Calculated properties

compound, symmetry, functional, result
tetragonal Hf3RuCu2, P4/mmm, r²SCAN, mean net atomic charge of Hf from Bader analysis 1.40 e; mean net atomic charge of Ru from Bader analysis -1.70 e; mean net atomic charge of Cu from Bader analysis -1.26 e
tetragonal Co4Ga, I4/m, r²SCAN, mean net atomic charge of Co from Bader analysis -0.05 e; mean net atomic charge of Ga from Bader analysis 0.19 e
rhombohedral ordered USe0.5S0.5, R-3m, r²SCAN, mean net atomic charge of U from Bader analysis 1.53 e; mean net atomic charge of Se from Bader analysis -1.43 e; mean net atomic charge of S from Bader analysis -1.63 e
cubic Sr4Au, Pm-3m, r²SCAN, mean net atomic charge of Sr from Bader analysis 0.63 e; mean net atomic charge of Au from Bader analysis -2.52 e
C8H4CuN4NiS4, P42/mmc, r²SCAN+rVV10, mean net atomic charge of Cu from Bader analysis 1.07 e; mean net atomic charge of Ni from Bader analysis 0.56 e; mean net atomic charge of C from Bader analysis 0.43 e; mean net atomic charge of N from Bader analysis -1.30 e; mean net atomic charge of H from Bader analysis 0.12 e; mean net atomic charge of S from Bader analysis -0.08 e
trigonal NaLiIrF6, P-31c, r²SCAN, mean net atomic charge of Na from Bader analysis 0.92 e; mean net atomic charge of Li from Bader analysis 0.92 e; mean net atomic charge of Ir from Bader analysis 2.16 e; mean net atomic charge of F from Bader analysis -0.67 e
orthorhombic Y3Au2Zn2Si4, Immm, r²SCAN, mean net atomic charge of Y from Bader analysis 1.77 e; mean net atomic charge of Au from Bader analysis -1.82 e; mean net atomic charge of Zn from Bader analysis -0.02 e; mean net atomic charge of Si from Bader analysis -0.40 e
monoclinic Fe2Ni3Pt, C2/m, r²SCAN, mean net atomic charge of Fe from Bader analysis 0.61 e; mean net atomic charge of Ni from Bader analysis -0.09 e; mean net atomic charge of Pt from Bader analysis -0.96 e
orthorhombic La5CoGa2, Pbam, r²SCAN, mean net atomic charge of La from Bader analysis 1.01 e; mean net atomic charge of Co from Bader analysis -1.72 e; mean net atomic charge of Ga from Bader analysis -1.66 e
trigonal Cs3Ag2NpBr9, P-3m1, r²SCAN+U, mean net atomic charge of Cs from Bader analysis 0.88 e; mean net atomic charge of Ag from Bader analysis 0.54 e; mean net atomic charge of Np from Bader analysis 2.13 e; mean net atomic charge of Br from Bader analysis -0.65 e
triclinic Y6BeBr10, P-1, r²SCAN+rVV10, mean net atomic charge of Y from Bader analysis 1.69 e; mean net atomic charge of Be from Bader analysis -2.33 e; mean net atomic charge of Br from Bader analysis -0.78 e
triclinic NH4FeCl3, P1, r²SCAN+U+rVV10, mean net atomic charge of N from Bader analysis -1.14 e; mean net atomic charge of H from Bader analysis 0.49 e; mean net atomic charge of Fe from Bader analysis 1.34 e; mean net atomic charge of Cl from Bader analysis -0.73 e